Q: What does PBEsol give for the Ru-Ni-Al compound RuNi₂Al₃ [P4/mmm]?
A: The volume per atom is 12 Å^3/atom.

Q: What does optB88-vdW give for TiHfPtSe6 [P312]?
A: The volume per atom is 24 Å^3/atom.

Task: estimate the r2SCAN-L result for ordered Sn₀.₂₅Si₁.₂₅Ge₀.₅C [P3m1].
Answer: volume per atom 14 Å^3/atom

Q: What does HSE06 give for niobium monophosphide [R3m]?
A: The volume per atom is 16 Å^3/atom.

Q: What does vdW-DF-C09 give for LuAuSTe [R3̄m]?
A: The volume per atom is 25 Å^3/atom.

Q: What does PBEsol give for the Sc-Ag-Al compound Sc₄AgAl₃ [Pmmm]?
A: The volume per atom is 19 Å^3/atom.

Task: estimate the r2SCAN result for HfInSeS [R3m].
Answer: volume per atom 25 Å^3/atom

Q: What does HSE06 give for ordered PbS₀.₂₅Se₀.₂₅Te₀.₅ [P3m1]?
A: The volume per atom is 39 Å^3/atom.

Task: estimate the PET-MAD-S 1.6 (machine-learned potential) result for RbBa₂O₆At [R3̄].
Answer: volume per atom 18 Å^3/atom

Task: estimate the r2SCAN result for CaZnSiTe₄ [I4̄].
Answer: volume per atom 35 Å^3/atom

Q: What does LDA give for LiNiH3 [Pm-3m]?
A: The volume per atom is 6 Å^3/atom.

Task: estimate the r2SCAN result for La₂SbO₂ [I4/mmm].
Answer: volume per atom 23 Å^3/atom

Q: What does PBEsol give for SrMg₂SbBi [P3m1]?
A: The volume per atom is 31 Å^3/atom.

Q: What does vdW-DF2 give for double perovskite Sr2AlTaO6 [Fm-3m]?
A: The volume per atom is 13 Å^3/atom.

Task: estimate the r2SCAN result for ordered ScSb₀.₂As₀.₈ [Immm].
Answer: volume per atom 21 Å^3/atom

Q: What does LDA give for LaLiOSe [P4/nmm]?
A: The volume per atom is 18 Å^3/atom.